Simulation summary

[DFT-r2SCAN] Ni4Ag3In3 in P2/m, monoclinic: Debye temperature from elastic constants = 243.3 K
[DFT-HSE06] La2Pd2AlInGa4 in Pmm2: Debye temperature from elastic constants = 286.7 K
[DFT-PBEsol] SnPt2SeS2 in C2/m, monoclinic: Debye temperature from elastic constants = 186.9 K
[MACE-MPA-0 (machine-learned potential)] MnPb4 in Fmmm, orthorhombic (remark: not the ground state): Debye temperature from elastic constants = 104.9 K
[HSEsol] Ti3Ga3Al2 in Pmmm: Debye temperature from elastic constants = 532.5 K
[DFT-r2SCAN] Ca3AsBrCl2 in P4/mmm, tetragonal: Debye temperature from elastic constants = 331.2 K
[DFT-HSE06] Sr2BiI in R-3m, rhombohedral: Debye temperature from elastic constants = 148.8 K
[MACE-MPA-0 (machine-learned potential)] In2Ga2PAsSb2 in Amm2, orthorhombic: Debye temperature from elastic constants = 227.4 K
[DFT-r2SCAN] Pt6Cu2Zn in Fmmm, orthorhombic: Debye temperature from elastic constants = 279.4 K
[DFT-r2SCAN] Y6GeTe3Se2 in C2/m, monoclinic: Debye temperature from elastic constants = 292.7 K
[PET-MAD-S 1.6 (machine-learned potential)] In4NP2Sb in Pmm2: Debye temperature from elastic constants = 255.5 K
[DFT-r2SCAN] MnNi2Ga3 in P4/mmm, tetragonal (remark: not the ground state): Debye temperature from elastic constants = 346.0 K
[DFT-HSE06] W2CrMn in Fm-3m, cubic (remark: doubtful): Debye temperature from elastic constants = 460.3 K
[DFT-PBEsol] Ca2PH in P4/nmm, tetragonal: Debye temperature from elastic constants = 490.3 K
[DFT-PBEsol] Sc3CuPd in P2/m, monoclinic: Debye temperature from elastic constants = 308.1 K
[DFT-PBEsol] Cd3SbI3 in Pm, monoclinic: Debye temperature from elastic constants = 98.76 K
[DFT-r2SCAN] CdZnSeTe in Pmm2, orthorhombic: Debye temperature from elastic constants = 205.6 K
[DFT-r2SCAN] Nb5Ir in C2/m, monoclinic: Debye temperature from elastic constants = 347.5 K
[DFT-PBEsol] Ca2MnS3 in P-3m1, trigonal (remark: not the ground state): Debye temperature from elastic constants = 428.4 K
[DFT-PBEsol] Gd2S3-type scandium oxide: Debye temperature from elastic constants = 654.8 K
[DFT-r2SCAN] KSbTe2 in R3m, rhombohedral: Debye temperature from elastic constants = 183.0 K
[DFT-PBEsol] Pu3Ge in P4mm, tetragonal: Debye temperature from elastic constants = 192.3 K
[DFT-r2SCAN] Ni2Pd2Sn3 in Amm2, on the lattice of Ni2Cu2Sn3: Debye temperature from elastic constants = 221.3 K
[DFT-r2SCAN] In3S4 in Cmmm, orthorhombic: Debye temperature from elastic constants = 312.4 K